At the r2SCAN meta-GGA level, PdRh9Mn2 [#123] shows a density of states at the Fermi energy of 1.20 per eV per atom. At the r2SCAN meta-GGA level, Al2Au2Ce [#129] shows a minimum Au–Al interatomic distance of 2.51 angstrom and a minimum Ce–Au interatomic distance of 3.37 angstrom. According to r2SCAN+rVV10, K3Np3HfS8 [R-3m] has a S 3p orbital occupancy per atom of 4.7 and a mean energy of the filled sulfur 3p states measured from the valence band edge of -3.48 eV. According to r2SCAN+rVV10, AuGeTe [P21/c] has a mean atomic volume of 25 A^3/atom. According to r2SCAN+rVV10, SnLa2Se5 [#55] has an average Bader charge of La of 1.84 e, an average Bader charge of Sn of 1.32 e and an average Bader charge of Se of -1.00 e. According to r2SCAN+rVV10 shifted to the HSE06 gap, PbCs2Cl2F2 [#139] has a direct absorption onset at α = 1 μm⁻¹ of 4.37 eV, a theoretical absorption onset relative to the band gap of 0.01 eV, a direct absorption onset at α = 10 μm⁻¹ of 5.33 eV, a direct contribution to the absorption coefficient at 589 nm of 0.00 per μm and a theoretical maximum power conversion efficiency of a 0.5 μm thick solar cell from direct absorption of 0.0 %. According to r2SCAN meta-GGA, La2MgIn [P4/mmm] has a lightness in the CIE L*a*b* color space of 81, a CIELAB red-green coordinate a* of 0.00, a b* value of -1 and a C* (CIELAB color) of 1. According to r2SCAN meta-GGA, Y2GeO5 (yttrium oxyorthogermanate) [#15] has an Y 4d orbital occupancy per atom of 1.1, a mean energy of the filled yttrium 4d states measured from the valence band edge of -2.14 eV, a Ge 4s orbital occupancy per atom of 0.5, a mean energy of the filled germanium 4s states measured from the valence band edge of -6.39 eV, a Ge 4p orbital occupancy per atom of 1.0 and a mean energy of the filled germanium 4p states measured from the valence band edge of -3.63 eV. At the r2SCAN+rVV10 level, GaIn2BiI6 [#146] shows an electric field gradient V_zz at Bi of 0.31 ×10²¹ V/m², a (V_xx − V_yy)/V_zz at the Bi site of 0.00, an absolute value of the nuclear quadrupole coupling constant of bismuth of 3.12 MHz, a position of the highest-frequency peak in the bismuth NQR spectrum of 0.520 MHz, an electric field gradient V_zz at Ga of 0.36 ×10²¹ V/m² and a (V_xx − V_yy)/V_zz at the Ga site of 0.00. According to r2SCAN meta-GGA, Ga2NiLa5 [#55] has a real part of the dielectric constant at a wavelength of 633 nm of -4.3 and an imaginary permittivity ε″ at 633 nm of 21. According to r2SCAN meta-GGA, CoV12Si3 [#47] has a mean atomic volume of 13 A^3/atom. According to GW (G0W0 from r2SCAN), BiY3O7 [#2] has a theoretical E_g^dir of 3.69 eV, a quasiparticle renormalization factor Z at the VBM of 0.76, a QP weight at the CBM of 0.79, a theoretical band gap including spin-orbit coupling of 3.60 eV and a theoretical lowest direct bandgap including spin-orbit interaction of 3.72 eV.